First-principles data

Task: estimate the r2SCAN result for intermetallic Y$_4$Pt$_3$ (R$\bar{3}$).
Answer: theoretical energy gap 0.0 eV

Task: estimate the HSE06 result for Ba3MgSb2O9 (P63/mmc).
Answer: theoretical energy gap 4.9 eV

Q: What does HSE06 give for Rh$_7$WSe$_{36}$Cl$_{24}$ (P1)?
A: The theoretical energy gap is 1.6 eV.

Task: estimate the an optimally tuned hybrid with spin-orbit coupling result for ordered ZnSnAs$_{1.5}$P$_{0.5}$ (C2).
Answer: theoretical energy gap 0.9 eV